First-principles data

Compound & Space group & Theory & Net moment [μB/atom] \\
\hline
YbNiGa$_4$ & Cmcm & DFT-r2SCAN & 0.00 \\
Cs$_2$Pd$_3$H$_2$ & R-3m & DFT-r2SCAN & 0.00 \\
Ca$_3$Pb$_4$Ge & I4/mcm & DFT-r2SCAN & 0.00 \\
Rb$_2$PdO$_2$ & I4/mmm & DFT-r2SCAN & 0.00 \\
Be$_2$W$_2$BN$_5$ & R3m & DFT-r2SCAN & 0.00 \\
HgBr2 & P-3m1 & r2SCAN+rVV10 & 0.00 \\
ZrBr$_2$Cl & Cmcm & r2SCAN+rVV10 & 0.00 \\
beta-Sc(IO$_3$)$_3$ & - & BEEF-vdW & 0.00 \\
PdSe$_2$ & Pnnm & DFT-r2SCAN & 0.00 \\
Tl$_2$SrO$_2$ & R-3m & r2SCAN+rVV10 & 0.00 \\
Mo$_5$Ge$_3$C & P6$_3$/mcm & DFT-r2SCAN & 0.00 \\
NbS$_3$-I & - & r2SCAN+rVV10 & 0.00 \\
Os$_2$Pd$_2$Be$_3$ & I4/mmm & DFT-r2SCAN & 0.00 \\
InGeHSe$_4$ & P2 & r2SCAN+rVV10 & 0.00 \\
Tl$_2$SnSb$_2$Se$_6$ & P-3 & r2SCAN+rVV10 & 0.00 \\
KIF$_6$ & R-3 & r2SCAN+rVV10 & 0.00 \\